Within r²SCAN, Pd3Zn (#221) (under biaxial strain of -1.5% in the (001) plane) is found to have a density of states N(E) averaged over approximately EF ± 0.2 eV of 0.976 states/eV per atom, a mean Fermi velocity ⟨vF⟩ of 3.708 10⁵ m/s, a strain energy per atom of 2.247 meV/atom and a mean biaxial stress (tension positive) of -1.679 GPa. Within PBEsol, NaPVO4 (I-4) (on the lattice of NaBVO4) is found to have a density of states N(E) averaged over approximately EF ± 0.2 eV of 0.558 states/eV per atom, a spin polarization P close to the Fermi level of 100 % and a maximum spin magnetic moment on a single atom of 2.139 μ_B. Within BLYP, BaLiSi (#194) is found to have a density of states N(E) averaged over approximately EF ± 0.2 eV of 1.557 states/eV per atom. LaAuZn2Sn (#107) was studied in HISS, where its density of states N(E) averaged over approximately EF ± 0.2 eV equals 0.338 states/eV per atom.